Relaxed structures from a DFT study of interstitial H in amorphous In-Mg oxide (In:Mg = 5:1)

They can include metastable forms and reference structures, such as a clean host or a free molecule. Learned potentials proposed many of the starting structures, and made any amorphous part.

A periodic cell (HIn50Mg10O85, charge +1), relaxed in HSE06:
146
Lattice="12.3427 0 0 0 12.3427 0 0 0 12.3427" pbc="T T T"
O 10.665 2.601 0.035
O 12.269 9.486 0.095
In 1.726 10.57 0.052
In 5.196 3.15 0.215
Mg 1.923 1.53 0.313
O 8.329 4.006 0.311
O 1.735 6.253 0.346
Mg 11.251 0.729 0.525
O 3.88 1.421 0.803
O 3.606 4.287 0.918
O 7.104 7.622 0.91
In 5.177 8.868 0.859
In 8.263 11.063 0.919
O 0.825 12.298 0.922
O 9.296 9.298 1.038
O 6.209 10.839 0.959
O 9.237 0.502 1.059
In 10.256 4.383 1.145
Mg 1.622 4.353 1.295
In 7.136 5.584 1.336
O 2.732 9.341 1.474
H 6.155 1.022 1.852
O 12.255 7.449 1.938
O 4.49 6.956 2.019
In 11.355 9.371 2.029
O 9.216 5.997 2.088
In 2.18 7.39 2.091
O 6.108 4.018 2.195
O 1.745 2.553 2.339
Mg 8.496 7.927 2.351
O 5.773 0.926 2.737
O 11.518 1.432 2.723
O 11.647 4.48 2.707
In 3.513 1.562 2.946
In 4.255 4.889 2.896
O 10.787 11.172 2.929
O 2.172 5.427 2.982
O 5.01 9.707 3.091
In 0.467 12.12 3.109
In 9.61 0.654 3.189
O 8.104 11.113 3.202
O 2.64 12.107 3.325
In 11.063 6.416 3.369
O 8.748 2.514 3.485
O 10.092 8.36 3.521
O 0.686 9.952 3.458
In 2.905 10.078 3.487
O 7.097 7.32 3.685
In 0.269 2.901 3.84
In 6.166 11.404 3.775
In 6.623 2.686 3.885
In 5.033 7.761 3.984
O 4.425 3.073 4.082
O 2.724 8.025 4.118
In 9.572 10.191 4.496
O 4.441 5.849 4.777
O 0.169 6.907 4.902
In 2.161 6.018 4.982
O 0.452 0.531 5.132
In 9.486 3.643 5.086
O 7.402 4.216 5.118
O 6.721 0.908 5.163
O 9.973 5.751 5.205
In 8.1 6.7 5.316
O 9.604 12.33 5.275
O 1.649 3.859 5.38
In 0.545 9.058 5.351
O 11.413 3.08 5.628
O 5.383 10.838 5.63
O 3.638 1.171 5.79
O 2.279 10.263 5.752
O 8.471 8.91 5.855
O 5.138 8.244 6.131
O 11.048 10.078 6.059
In 3.498 3.2 6.161
In 2.057 12.332 6.392
In 11.311 12.193 6.55
In 8.204 0.741 6.7
In 11.495 6.454 6.68
In 5.276 0.264 6.768
In 6.713 9.608 6.795
O 2.794 6.224 6.933
In 4.9 6.277 6.869
O 8.851 2.853 6.988
O 7.137 6.099 7.011
In 6.945 3.837 7.143
In 3.673 9.541 7.101
In 0.442 3.324 7.221
O 0.373 8.18 7.245
O 4.878 4.204 7.344
O 6.393 1.744 7.737
In 9.841 9.16 7.684
O 7.211 11.5 7.683
O 3.579 11.674 7.815
O 0.573 12.168 7.839
O 2.292 2.797 7.947
O 9.994 7.079 7.935
O 0.14 5.228 7.998
O 9.894 0.472 8.054
O 7.911 8.974 8.522
O 5.27 9.693 8.49
In 1.833 6.417 8.727
Mg 7.385 7.079 8.68
In 9.826 2.527 8.786
O 2.769 8.476 8.757
O 5.423 6.603 8.969
In 0.634 9.242 9.025
O 11.916 2.476 9.115
O 11.013 10.041 9.12
O 6.896 3.893 9.267
Mg 5.022 4.671 9.469
In 6.904 10.597 9.67
Mg 0.36 0.169 9.787
In 6.423 1.798 9.845
O 9.902 4.367 9.811
In 3.302 11.751 9.836
In 10.489 6.466 9.887
In 4.668 8.298 9.899
In 2.566 2.971 10.011
O 3.067 5.166 9.988
O 0.34 7.294 9.984
Mg 9.607 12.21 9.965
O 8.56 1.604 10.243
O 1.406 10.732 10.217
O 5.553 12.231 10.171
O 8.3 6.644 10.325
O 4.627 2.874 10.432
O 2.105 0.989 10.551
In 7.939 4.709 10.775
In 11.761 3.594 10.919
O 6.372 9.071 11.029
O 8.641 10.771 10.983
Mg 10.815 10.088 11.119
O 11.199 12.171 11.057
O 10.358 8.09 11.197
In 8.291 8.357 11.608
O 3.991 7.892 11.75
O 3.681 10.945 11.713
O 1.303 3.285 11.776
O 5.888 5.083 11.792
O 11.268 5.439 11.852
In 3.697 5.898 11.946
In 12.31 7.293 12.12
O 6.58 1.61 12.232
Mg 8.616 1.993 12.26
In 5.146 12.291 12.296

A periodic cell (HIn50Mg10O85, charge +1), relaxed in r2SCAN:
146
Lattice="12.3427 0 0 0 12.3427 0 0 0 12.3427" pbc="T T T"
O 12.282 9.495 0.126
In 1.702 10.625 0.055
O 10.549 2.607 0.155
In 5.091 3.182 0.162
In 5.264 0.149 0.257
Mg 1.88 1.576 0.365
O 8.246 4.07 0.405
O 1.677 6.287 0.398
Mg 11.213 0.739 0.507
H 8.898 6.434 0.492
O 8.098 6.978 0.594
In 4.763 9.324 0.644
O 3.809 1.527 0.765
O 3.495 4.306 0.912
In 8.291 11.004 0.933
O 0.772 12.326 0.889
O 9.197 0.488 1.004
O 6.248 10.845 0.961
O 9.293 9.234 1.07
In 6.711 5.617 1.317
Mg 1.493 4.337 1.378
O 2.69 9.293 1.464
In 9.938 3.902 1.746
O 4.889 6.699 1.85
O 12.138 7.386 1.926
In 11.315 9.336 2.048
O 6.003 3.865 2.149
In 1.935 7.428 2.157
O 1.786 2.509 2.404
Mg 8.676 7.803 2.388
O 5.609 0.816 2.653
O 11.493 1.423 2.699
O 9.218 5.74 2.69
O 11.763 4.341 2.768
In 4.164 4.787 2.906
O 10.806 11.168 2.909
In 3.568 1.486 2.981
O 2.128 5.46 3.006
O 4.983 9.684 2.994
In 0.477 12.076 3.033
In 9.574 0.62 3.116
O 8.116 11.155 3.193
O 2.633 12.016 3.163
O 8.899 2.632 3.26
O 0.701 9.851 3.418
In 11.147 6.282 3.456
O 7.119 7.296 3.507
O 10.154 8.341 3.622
In 2.92 10.045 3.556
In 6.554 2.507 3.731
In 6.122 11.432 3.71
In 5.075 7.735 3.86
In 0.356 2.729 3.959
O 2.83 7.965 4.033
O 4.392 3.069 4.154
In 9.587 10.248 4.506
O 4.503 5.848 4.716
In 8.046 6.051 4.833
O 0.2 6.924 4.936
O 0.595 0.562 4.995
O 7.437 3.987 5.02
In 2.17 6.008 5.018
O 6.766 0.89 5.132
O 9.599 0.182 5.212
In 9.586 3.393 5.151
O 10.079 5.483 5.321
O 1.587 3.856 5.45
In 0.436 9.126 5.376
O 5.333 10.833 5.6
O 3.632 1.152 5.765
O 11.426 2.659 5.829
O 2.252 10.248 5.754
O 8.551 9.221 5.968
O 11.119 10.308 6.034
O 5.16 8.259 6.067
In 3.489 3.193 6.199
In 11.334 0.146 6.425
In 2.075 12.325 6.426
In 8.18 0.716 6.735
In 11.44 6.455 6.705
In 5.261 0.247 6.764
O 7.211 6.027 6.757
In 4.977 6.281 6.796
In 6.718 9.614 6.799
O 2.845 6.222 6.933
O 8.831 2.833 7.037
In 6.939 3.807 7.144
In 3.698 9.543 7.092
O 4.893 4.221 7.34
O 0.261 8.226 7.254
In 0.435 3.266 7.365
O 6.356 1.751 7.73
In 9.891 9.293 7.68
O 7.119 11.529 7.724
O 0.55 0.159 7.793
O 9.92 7.149 7.924
O 3.571 11.665 7.872
O 9.895 0.455 8.028
O 2.334 2.85 8.018
O 0.103 5.232 8.039
Mg 7.691 7.021 8.399
O 5.286 9.669 8.511
O 7.945 9.01 8.627
In 1.851 6.407 8.723
O 2.786 8.459 8.709
In 9.843 2.49 8.834
O 5.603 6.573 8.851
In 0.701 9.265 9.031
O 11.096 10.167 9.105
O 11.936 2.468 9.285
O 6.925 3.891 9.297
Mg 5.052 4.702 9.491
In 6.83 10.618 9.717
Mg 0.365 0.312 9.778
O 9.869 4.327 9.817
In 10.535 6.453 9.84
In 4.762 8.162 9.836
In 6.404 1.809 9.854
Mg 9.624 12.154 9.919
O 3.087 5.232 10.022
O 0.395 7.34 9.959
In 3.397 11.828 9.957
In 2.511 3.041 10.098
O 8.568 1.518 10.228
O 8.351 6.641 10.18
O 1.483 10.789 10.221
O 5.528 12.229 10.293
O 4.584 2.903 10.39
O 2.11 1.027 10.617
In 7.957 4.763 10.828
O 8.64 10.728 10.979
O 11.206 12.193 11.05
In 11.629 3.68 11.085
O 10.419 8.2 11.065
Mg 10.92 10.146 11.101
O 6.327 9.022 11.161
In 8.37 8.458 11.316
O 3.837 7.983 11.636
O 5.779 5.154 11.714
O 11.157 5.59 11.759
O 1.207 3.316 11.864
In 3.644 5.982 12.024
O 3.747 11.024 11.952
O 6.577 1.757 12.087
In 12.288 7.317 12.071
Mg 8.561 2 12.207

A periodic cell (HIn50Mg10O85, charge +1), relaxed in HSE06:
146
Lattice="12.3427 0 0 0 12.3427 0 0 0 12.3427" pbc="T T T"
In 1.684 10.626 0.049
In 5.064 3.159 0.145
O 12.268 9.493 0.125
In 5.258 0.141 0.211
O 10.549 2.621 0.165
Mg 1.877 1.565 0.348
O 8.25 4.079 0.377
O 1.68 6.3 0.394
Mg 11.213 0.74 0.511
H 8.854 6.449 0.58
O 8.048 6.983 0.635
In 4.753 9.351 0.653
O 3.807 1.505 0.754
O 3.511 4.32 0.911
O 6.246 10.863 0.943
In 8.288 11.014 0.948
O 0.777 12.321 0.895
O 9.196 0.491 1.014
O 9.26 9.234 1.078
In 6.687 5.55 1.232
Mg 1.526 4.331 1.375
O 2.679 9.294 1.447
In 9.921 3.902 1.762
O 4.993 6.649 1.937
O 12.138 7.39 1.916
In 11.307 9.335 2.041
O 6.001 3.825 2.132
In 1.926 7.43 2.152
O 1.784 2.513 2.401
Mg 8.644 7.811 2.43
O 5.593 0.814 2.683
O 11.507 1.413 2.71
O 9.219 5.753 2.672
O 11.735 4.349 2.783
In 4.193 4.801 2.914
O 10.808 11.164 2.902
In 3.563 1.484 2.959
O 2.154 5.47 2.995
O 4.974 9.686 2.981
In 9.592 0.624 3.129
In 0.476 12.077 3.051
O 8.12 11.175 3.196
O 2.623 12.025 3.2
O 8.92 2.634 3.278
In 11.133 6.296 3.448
O 0.704 9.858 3.422
In 2.917 10.045 3.538
O 10.163 8.357 3.608
In 6.538 2.51 3.744
O 7.176 7.445 3.689
In 6.13 11.435 3.706
In 0.35 2.75 3.946
In 5.101 7.743 3.877
O 2.842 7.968 4.001
O 4.379 3.064 4.141
In 9.595 10.247 4.501
O 4.506 5.861 4.73
In 8.03 6.067 4.886
O 0.199 6.928 4.922
O 0.577 0.547 5.024
O 7.436 4.001 5.021
In 2.18 6.018 5.005
O 6.784 0.918 5.143
O 9.622 0.166 5.222
In 9.583 3.423 5.156
O 10.06 5.517 5.323
O 1.608 3.869 5.432
In 0.458 9.129 5.374
O 5.381 10.849 5.587
O 3.635 1.154 5.812
O 11.439 2.734 5.793
O 2.28 10.235 5.753
O 8.558 9.296 5.992
O 11.131 10.274 6.027
O 5.148 8.268 6.098
In 3.481 3.188 6.192
In 11.342 0.078 6.448
In 2.08 12.308 6.421
In 8.191 0.705 6.728
In 11.45 6.485 6.692
In 5.271 0.242 6.763
O 7.199 6.004 6.8
In 4.966 6.28 6.805
In 6.711 9.621 6.799
O 2.841 6.247 6.92
O 8.828 2.824 7.028
In 6.928 3.79 7.143
In 3.689 9.526 7.12
O 0.323 8.222 7.242
In 0.427 3.31 7.334
O 4.886 4.214 7.321
O 6.356 1.742 7.736
In 9.861 9.293 7.69
O 7.125 11.532 7.733
O 0.561 0.068 7.798
O 9.953 7.166 7.93
O 3.579 11.648 7.87
O 9.898 0.455 8.029
O 2.3 2.856 8
O 0.114 5.26 8.004
Mg 7.639 7.019 8.435
O 5.283 9.671 8.527
O 7.922 8.996 8.606
In 1.846 6.426 8.703
O 2.8 8.455 8.74
In 9.842 2.49 8.819
O 5.574 6.571 8.864
In 0.692 9.262 9.025
O 11.09 10.139 9.096
O 11.923 2.493 9.254
O 6.913 3.881 9.293
Mg 5.045 4.691 9.491
In 6.841 10.611 9.712
Mg 0.371 0.276 9.77
In 6.397 1.803 9.846
O 9.868 4.324 9.801
In 10.526 6.466 9.839
In 4.778 8.17 9.855
In 3.391 11.809 9.943
Mg 9.619 12.173 9.932
O 3.061 5.22 9.996
O 0.401 7.356 9.955
In 2.5 3.016 10.066
O 8.568 1.536 10.223
O 8.345 6.639 10.198
O 1.484 10.766 10.224
O 5.522 12.223 10.287
O 4.563 2.887 10.378
O 2.11 1.007 10.593
In 7.981 4.741 10.791
O 8.642 10.734 10.973
O 11.209 12.193 11.046
In 11.63 3.667 11.076
O 10.404 8.193 11.08
Mg 10.905 10.14 11.088
O 6.351 9.037 11.15
In 8.367 8.451 11.359
O 5.747 5.117 11.68
O 11.202 5.589 11.694
O 3.931 7.933 11.681
O 1.215 3.302 11.838
O 3.735 11.014 11.938
In 3.602 5.945 11.968
O 6.565 1.755 12.069
In 12.289 7.319 12.061
Mg 8.556 1.997 12.205

A periodic cell (HIn50Mg10O85, charge +1), relaxed in r2SCAN:
146
Lattice="12.3427 0 0 0 12.3427 0 0 0 12.3427" pbc="T T T"
O 10.628 2.53 0.087
O 12.299 9.489 0.101
In 1.76 10.581 0.077
In 5.233 0.097 0.185
In 5.178 3.175 0.218
Mg 1.893 1.538 0.33
O 1.694 6.233 0.344
O 8.264 3.891 0.391
Mg 11.242 0.674 0.506
In 5.014 9.141 0.686
O 3.82 1.509 0.762
O 3.539 4.285 0.895
O 7.116 7.778 0.859
In 8.299 11.033 0.92
O 0.801 12.293 0.921
H 9.89 6.17 0.967
O 9.388 9.302 1.021
O 6.263 10.867 0.997
O 9.225 0.498 1.052
Mg 1.579 4.31 1.29
In 6.578 5.872 1.36
O 2.761 9.283 1.469
In 9.935 3.757 1.666
O 9.454 6.077 1.84
O 12.264 7.437 1.932
O 4.62 6.746 1.975
In 11.369 9.36 2.038
In 2.119 7.365 2.09
O 6.039 4.014 2.155
Mg 8.517 7.954 2.276
O 1.757 2.527 2.406
O 5.626 0.871 2.663
O 11.487 1.439 2.727
O 11.515 4.361 2.887
In 4.13 4.773 2.926
O 10.803 11.164 2.941
In 3.569 1.484 2.963
O 2.066 5.409 2.987
O 5.016 9.651 3.032
In 0.47 12.112 3.097
In 9.579 0.619 3.177
O 8.109 11.093 3.201
O 8.876 2.652 3.262
O 2.609 12.041 3.251
In 11.139 6.383 3.363
O 7.133 7.117 3.52
O 10.075 8.31 3.528
O 0.69 9.905 3.455
In 2.925 10.041 3.517
In 6.572 2.589 3.743
In 6.114 11.453 3.666
In 5.055 7.704 3.91
In 0.31 2.813 3.951
O 4.398 3.06 4.135
O 2.779 7.974 4.066
In 9.55 10.174 4.486
O 4.414 5.819 4.768
O 0.176 6.92 4.925
In 2.154 6.012 5.003
O 0.498 0.579 5.13
O 6.8 0.91 5.112
In 9.492 3.613 5.113
O 7.397 4.064 5.061
O 9.614 0.039 5.239
O 9.971 5.727 5.166
In 8.11 6.711 5.266
O 1.625 3.873 5.44
In 0.497 9.082 5.374
O 5.366 10.832 5.581
O 3.635 1.133 5.734
O 11.389 2.983 5.722
O 2.263 10.264 5.738
O 8.451 8.851 5.813
O 5.177 8.223 6.055
O 11.002 10.107 6.056
In 3.497 3.168 6.177
In 2.072 -0.001 6.464
In 11.325 12.235 6.516
In 5.289 0.255 6.723
In 8.217 0.764 6.7
In 11.454 6.443 6.686
In 4.897 6.27 6.842
In 6.722 9.603 6.762
O 7.141 6.054 6.94
O 2.781 6.275 6.945
O 8.857 2.865 7.023
In 6.932 3.815 7.13
In 3.703 9.566 7.055
In 0.425 3.321 7.301
O 0.271 8.219 7.267
O 4.861 4.202 7.365
O 6.376 1.741 7.718
In 9.859 9.154 7.71
O 7.229 11.497 7.654
O 9.918 7.046 7.932
O 3.605 11.694 7.855
O 0.563 12.036 7.863
O 9.932 0.467 8.01
O 2.285 2.697 7.951
O 0.101 5.247 8.042
O 5.293 9.682 8.434
O 7.916 8.965 8.529
Mg 7.45 7.02 8.621
In 1.799 6.483 8.729
O 2.761 8.534 8.707
In 9.847 2.498 8.821
O 5.453 6.599 8.925
In 0.652 9.371 8.996
O 10.981 10.131 9.136
O 11.949 2.453 9.21
O 6.919 3.912 9.299
Mg 5.025 4.682 9.467
In 6.867 10.641 9.652
Mg 0.389 0.222 9.81
In 6.399 1.816 9.84
O 9.867 4.323 9.85
In 4.657 8.277 9.841
In 10.471 6.449 9.899
In 3.409 11.785 9.937
Mg 9.66 12.097 9.873
In 2.523 2.989 10.037
O 3.026 5.185 9.953
O 0.356 7.418 9.958
O 8.573 1.477 10.181
O 5.536 12.235 10.228
O 8.269 6.63 10.332
O 1.497 10.769 10.266
O 4.589 2.92 10.414
O 2.121 0.995 10.596
In 7.939 4.704 10.896
In 11.668 3.666 11.04
O 6.277 9.131 11.01
O 8.63 10.719 10.978
O 10.326 8.142 11.139
O 11.206 12.14 11.054
Mg 10.822 10.082 11.157
In 8.255 8.418 11.505
O 3.909 7.909 11.695
O 1.24 3.289 11.824
O 5.808 5.154 11.764
O 11.209 5.57 11.777
In 3.626 5.9 11.915
O 3.792 10.959 11.899
O 6.579 1.698 12.066
In 12.325 7.328 12.069
Mg 8.579 1.917 12.153

A periodic cell (HIn50Mg10O85, charge +1), relaxed in HSE06:
146
Lattice="12.3427 0 0 0 12.3427 0 0 0 12.3427" pbc="T T T"
O 10.63 2.538 0.107
O 12.286 9.482 0.097
In 1.728 10.591 0.068
In 5.235 0.107 0.165
In 5.156 3.173 0.204
Mg 1.887 1.539 0.323
O 8.275 3.907 0.374
O 1.698 6.25 0.351
Mg 11.234 0.673 0.505
In 4.926 9.225 0.66
O 3.818 1.501 0.756
O 7.211 7.674 0.842
O 3.543 4.296 0.893
In 8.295 11.027 0.938
O 0.799 12.293 0.923
H 9.917 6.167 0.994
O 9.378 9.305 1.03
O 6.259 10.873 0.958
O 9.216 0.492 1.057
Mg 1.59 4.31 1.292
In 6.54 5.841 1.309
O 2.739 9.292 1.453
In 9.928 3.759 1.68
O 9.508 6.048 1.869
O 12.262 7.446 1.926
O 4.649 6.729 1.987
In 11.357 9.357 2.035
O 6.029 4.001 2.147
In 2.107 7.37 2.093
Mg 8.531 7.917 2.282
O 1.753 2.531 2.402
O 5.608 0.865 2.692
O 11.498 1.427 2.747
In 3.556 1.483 2.942
O 11.53 4.365 2.873
In 4.137 4.778 2.931
O 10.802 11.159 2.94
O 2.08 5.42 2.987
O 4.997 9.678 3.021
In 0.465 12.111 3.11
In 9.592 0.625 3.183
O 8.104 11.108 3.208
O 8.897 2.655 3.271
O 2.6 12.048 3.27
In 11.16 6.379 3.368
O 10.082 8.313 3.533
O 0.687 9.91 3.462
In 2.915 10.046 3.51
O 7.15 7.185 3.576
In 6.118 11.462 3.693
In 6.545 2.575 3.756
In 0.304 2.834 3.938
In 5.072 7.72 3.895
O 2.794 7.981 4.035
O 4.372 3.05 4.126
In 9.555 10.181 4.481
O 4.417 5.839 4.755
O 0.187 6.933 4.922
In 2.167 6.024 4.997
O 0.489 0.541 5.141
O 6.792 0.903 5.129
In 9.479 3.621 5.127
O 7.384 3.997 5.077
O 9.612 0.039 5.244
O 9.971 5.737 5.171
In 8.151 6.783 5.292
O 1.627 3.879 5.43
In 0.493 9.102 5.378
O 5.388 10.839 5.592
O 11.39 3.008 5.707
O 2.278 10.246 5.747
O 3.626 1.142 5.803
O 8.461 8.896 5.832
O 5.176 8.232 6.058
O 11 10.11 6.06
In 3.478 3.172 6.183
In 11.316 12.232 6.527
In 2.068 12.316 6.458
In 5.283 0.248 6.739
In 8.21 0.752 6.705
In 11.477 6.47 6.681
In 4.913 6.267 6.817
In 6.716 9.612 6.775
O 7.159 6.051 6.919
O 2.799 6.288 6.93
O 8.854 2.852 7.03
In 6.927 3.799 7.132
In 3.701 9.544 7.075
In 0.411 3.337 7.292
O 4.865 4.203 7.339
O 0.302 8.233 7.256
O 6.373 1.727 7.73
In 9.857 9.168 7.723
O 7.224 11.494 7.675
O 9.957 7.069 7.929
O 3.6 11.666 7.863
O 0.56 12.095 7.857
O 9.918 0.462 8.019
O 2.264 2.764 7.965
O 0.123 5.265 8.005
O 5.296 9.669 8.447
O 7.915 8.958 8.518
Mg 7.441 7.016 8.608
In 1.819 6.464 8.715
O 2.78 8.509 8.72
In 9.834 2.502 8.823
O 5.456 6.588 8.903
In 0.662 9.322 9.019
O 11.015 10.101 9.132
O 11.92 2.498 9.2
O 6.909 3.901 9.296
Mg 5.02 4.674 9.46
In 6.868 10.628 9.662
Mg 0.39 0.183 9.808
In 6.391 1.811 9.84
O 9.855 4.324 9.85
In 4.684 8.25 9.84
In 10.457 6.447 9.895
In 3.402 11.781 9.935
Mg 9.643 12.126 9.899
In 2.515 2.981 10.035
O 3.029 5.189 9.957
O 0.38 7.397 9.958
O 8.567 1.497 10.192
O 5.528 12.227 10.236
O 8.266 6.62 10.309
O 1.504 10.748 10.258
O 4.574 2.907 10.404
O 2.116 0.983 10.585
In 7.939 4.699 10.877
In 11.657 3.66 11.044
O 6.289 9.117 11.017
O 8.626 10.723 10.971
O 10.318 8.133 11.134
Mg 10.806 10.074 11.143
O 11.205 12.136 11.053
In 8.256 8.393 11.509
O 5.783 5.132 11.738
O 11.232 5.575 11.737
O 3.944 7.895 11.695
O 1.238 3.285 11.808
In 3.609 5.898 11.906
O 3.773 10.968 11.909
O 6.565 1.71 12.059
In 12.326 7.324 12.06
Mg 8.569 1.927 12.166

A periodic cell (HIn50Mg10O85, charge -1), relaxed in r2SCAN:
146
Lattice="12.3427 0 0 0 12.3427 0 0 0 12.3427" pbc="T T T"
In 5.15 3.244 0.12
O 12.23 9.495 0.137
In 1.742 10.543 0.099
H 7.027 0.344 0.238
Mg 1.986 1.548 0.307
O 1.677 6.257 0.369
In 5.244 12.216 0.447
Mg 11.321 0.689 0.472
O 8.561 5.037 0.455
O 3.979 1.53 0.728
In 8.152 11.093 0.705
In 5.126 8.689 0.797
O 3.535 4.322 0.908
O 0.835 12.307 0.894
O 9.277 9.378 1.002
O 9.376 0.374 1.052
O 7.139 7.581 1.13
In 10.328 4.296 1.189
O 6.191 10.465 1.179
Mg 1.519 4.364 1.336
O 2.721 9.302 1.528
O 12.181 7.424 1.969
O 6.131 4.06 2.124
In 7.444 5.695 2.089
O 4.436 7.041 2.103
In 2.127 7.381 2.128
In 11.259 9.326 2.053
O 1.815 2.501 2.32
O 11.984 4.505 2.457
Mg 8.11 8.637 2.551
O 5.592 0.697 2.707
O 11.559 1.425 2.688
In 4.268 4.898 2.839
In 3.578 1.498 2.967
O 9.359 5.175 2.976
O 2.189 5.434 3.001
O 10.775 11.128 3.014
In 0.471 12.102 3.114
In 9.682 0.611 3.158
O 2.579 12.074 3.185
O 7.961 10.514 3.347
O 8.678 2.368 3.359
O 4.909 9.72 3.411
In 11.075 6.354 3.453
O 9.932 8.258 3.499
O 0.647 9.928 3.496
In 2.858 10.085 3.549
In 6.569 2.494 3.712
O 7.08 7.21 3.724
In 0.317 2.913 3.772
In 6.147 11.367 3.86
O 4.437 3.099 4.046
In 4.968 7.764 4.09
O 2.588 8.024 4.244
In 9.611 10.117 4.611
O 4.421 5.835 4.776
In 9.395 3.724 4.86
O 7.284 4.061 4.993
In 2.122 5.991 5
O 0.132 6.87 4.963
O 6.757 0.794 5.149
O 0.467 0.558 5.207
O 9.609 12.238 5.22
O 1.617 3.848 5.333
O 11.357 3.173 5.441
O 9.993 5.774 5.444
In 8.198 6.784 5.387
In 0.648 9.003 5.394
O 3.589 1.144 5.602
O 2.3 10.371 5.787
O 5.437 10.851 5.892
O 8.479 8.84 5.977
In 3.477 3.202 6.065
O 11.077 9.946 6.135
O 5.145 8.233 6.233
In 11.368 12.059 6.514
In 2.039 0.116 6.579
In 5.194 0.398 6.696
In 8.27 0.66 6.704
In 11.456 6.496 6.801
O 8.874 2.816 6.872
O 7.114 6.009 6.945
O 2.774 6.054 6.948
In 4.878 6.21 6.863
In 6.737 9.578 6.955
In 0.362 3.326 7.114
In 6.967 3.771 7.062
In 3.736 9.692 7.123
O 4.872 4.09 7.309
O 0.476 8.132 7.306
O 6.5 1.583 7.734
O 2.196 2.498 7.756
O 7.877 11.225 7.847
O 10.098 0.536 7.917
In 9.672 9.179 7.854
O 0.582 11.764 7.922
O 3.612 11.863 7.919
O 0.119 5.188 8.032
O 9.967 7.097 8.086
O 5.255 9.867 8.633
In 9.818 2.511 8.723
In 1.77 6.516 8.683
Mg 7.354 6.846 8.693
O 2.83 8.515 8.683
O 7.751 8.752 8.654
O 5.364 6.561 8.915
O 11.964 2.455 9.04
In 0.634 9.402 8.986
O 6.939 3.907 9.172
O 10.912 10.108 9.2
Mg 5 4.607 9.464
Mg 9.732 11.984 9.68
Mg 0.434 0.089 9.834
In 6.485 1.807 9.845
In 6.937 10.562 9.808
In 2.492 2.91 9.87
O 9.853 4.226 9.903
O 2.921 5.076 9.85
In 4.68 8.271 9.866
O 8.635 1.325 10.049
In 10.346 6.322 10.007
O 0.379 7.443 9.994
In 3.518 11.825 10.013
O 4.554 2.751 10.286
O 1.551 10.711 10.298
O 8.211 6.501 10.362
O 5.669 12.242 10.372
O 2.106 0.972 10.556
In 11.752 3.559 10.869
In 7.662 4.61 11.011
O 8.696 10.732 10.956
O 11.205 12.16 11.012
O 6.354 8.957 11.139
Mg 10.695 10.031 11.232
O 10.3 8.012 11.26
O 5.529 5.103 11.419
O 3.839 7.873 11.672
O 7.063 2.66 11.802
O 1.272 3.25 11.762
O 11.337 5.415 11.818
In 3.527 5.841 11.793
In 8.236 8.097 11.75
O 3.74 11.042 11.94
Mg 8.772 1.694 12.013
In 12.301 7.312 12.09
O 10.572 2.565 12.339
